Calculated properties

According to DFT-r2SCAN, interstitial O paired with Ni substituting for Mo in cubic Mo in Im-3m (108-site supercell, 2.76 Å apart, sharing no host neighbours, O beside 5 Mo) (remark: not checked against measurements; the interaction reaches far, so further shells and periodic images may matter) has a binding energy Eb (positive values indicate an attractive interaction) of 0.500 eV.